DFT results

Q: What does HSE06 on r2SCAN geometries give for 4H-SiC:Cd (P63mc, 1.56% of C sites, [Cd] = 7.6×10²⁰ cm⁻³) (periodic array of neutral dopants, site beside 4 Si (hexagonal), at the undoped r2SCAN lattice, site symmetry 3m, no spin-orbit coupling) (remark: not checked against measurements)?
A: The shift of the valence band edge on doping (aligned at the host's cores) is -0.104 eV, the spectral weight kept by the valence band edge is 87 %, the share of the valence band edge on Cd is 0.4 %, the spin splitting of the valence band edge (minority minus majority) is 0.018 eV, the shift of the conduction band edge on doping (aligned at the host's cores) is 0.052 eV and the spectral weight kept by the conduction band edge is 89 %.

Q: What does r2SCAN on r2SCAN+rVV10 geometries give for 2H-WS2 (P63/mmc) substitutionally doped with fluorine to 7.7×10²⁰ cm⁻³ (2.08% of the sulfur sites) (bulk layered crystal, periodic array of neutral dopants, at the undoped r2SCAN+rVV10 lattice, site symmetry m, no spin-orbit coupling) (remark: not checked against measurements; another form is close in energy, and other methods may prefer it)?
A: The shift of the valence band edge on doping (aligned at the host's cores) is -0.011 eV, the spectral weight kept by the valence band edge is 98 %, the share of the valence band edge on F is 0.2 %, the spin splitting of the valence band edge (minority minus majority) is 0.016 eV, the shift of the conduction band edge on doping (aligned at the host's cores) is -0.011 eV and the spectral weight kept by the conduction band edge is 87 %.